Calculated properties

Task: estimate the r2SCAN result for ScZn8 (I4/mmm, No. 139).
Answer: principal component of the electric field gradient at the scandium site -0.25 ×10²¹ V/m², Sc quadrupolar asymmetry parameter ηQ 0.00, magnitude of the Sc quadrupole coupling constant 1.32 MHz and highest pure quadrupole resonance frequency of scandium 0.283 MHz

Q: What does r2SCAN give for Pd2PtCu (Cmcm)?
A: The principal component of the electric field gradient at the palladium site is -0.92 ×10²¹ V/m², the Pd quadrupolar asymmetry parameter ηQ is 0.45, the magnitude of the Pd quadrupole coupling constant is 14.7 MHz, the highest pure quadrupole resonance frequency of palladium is 4.26 MHz, the principal component of the electric field gradient at the copper site is -0.37 ×10²¹ V/m² and the Cu quadrupolar asymmetry parameter ηQ is 0.47.